DFT results

When a C atom (bonded to 3 F and C; C-F 1.32 to 1.37 Å, C-C 1.54 Å) of intact adsorbed hexafluoroacetylacetone (enol) on bare MgO(100) surface (coverage 0.71 per nm²) is calculated with r²SCAN+rVV10 (remark: at best metastable, as a reacted form is lower; a bond of the surface opens), the height h above the top non-H atom of the adsorbate-free slab is 2.7 Å.
When an F atom (in C4F5; bonded to C; F-C 1.29 Å; one of 3 alike) of reacted octafluorocyclobutane (split into C4F5 (on N and Si) and 3 × F (on Si)) on bare β-Si3N4(0001) (coverage 0.67 per nm²) is calculated with r²SCAN+rVV10 (remark: the surface is metastable, as it has a lower form; other products may be lower), the height h above the top non-H atom of the adsorbate-free slab is 2.8 Å.
We ran r²SCAN+rVV10 on an F atom (in ClF2; bonded to Cl; F-Cl 1.71 Å) of reacted ClF3 (split into ClF2 (on O) and F (on Hf)) on F-terminated monoclinic HfO2(001) (7.6 bridging F/nm²) (coverage 0.95 per nm²) (remark: one of several forms of this termination; the surface is metastable, as it has a lower form; other products may be lower) and found that its height h above the top non-H atom of the adsorbate-free slab is 3.3 Å.
When an F atom (bonded to Ga of the surface; F-surface Ga 1.75 Å) of reacted SF6 (split into F3S (on N), F (on N) and 2 × F (on Ga)) on bare GaN(10-10) (coverage 1.01 per nm²) is calculated with r²SCAN+rVV10 (remark: other products may be lower), the height h above the top non-H atom of the adsorbate-free slab is 1.8 Å.
When a Cl atom (bonded to W, and to Ir of the surface; Cl-W 2.40 Å, Cl-surface Ir 2.40 Å; one of 2 alike) of intact adsorbed WCl5 on adsorbate-free Ir(111) (coverage 0.98 per nm²) is calculated with r²SCAN+rVV10, the height h above the top non-H atom of the adsorbate-free slab is 2.5 Å.
We ran r²SCAN+rVV10 on a Xe atom (no bond to the surface) of reacted XeF2 (split into Xe (with no bond to the surface) and 2 × F (on Al)) on adsorbate-free Al(111) (coverage 0.91 per nm²) (remark: other products may be lower) and found that its height h above the top non-H atom of the adsorbate-free slab is 3.8 Å.
We ran r²SCAN+rVV10 on a C atom (bonded to 2 F and C; C-F 1.30 Å, C-C 1.34 Å) of intact adsorbed hexafluorobutadiene on amorphous Al2O3 with 7.2 F per nm² (coverage 0.90 per nm²) (remark: one small patch, and a learned potential made the glass; the surface is metastable, as it has a lower form) and found that its height h above the top non-H atom of the adsorbate-free slab is 0.4 Å.
We ran r²SCAN+rVV10 on a C atom (bonded to O and Mo, and to N of the surface; C-O 1.33 Å, C-Mo 2.22 Å, C-surface N 1.35 Å) of intact adsorbed Mo(CO)6 on bare AlN(10-10) surface (coverage 1.08 per nm²) (remark: a bond of the surface opens) and found that its height h above the top non-H atom of the adsorbate-free slab is 1.3 Å.
When a Ru atom (bonded to H and 6 C, and to 2 Si and Ni of the surface) of intact adsorbed Ru(EtCp)2 on clean (010) face of orthorhombic NiSi (Pnma, shortest axis b) (coverage 0.44 per nm²) is calculated with r²SCAN+rVV10 (remark: the thin slab distorts; the surface is metastable, as it has a lower form; partly dissociated, with a bond stretched by over 18%), the height h above the top non-H atom of the adsorbate-free slab is 1.6 Å.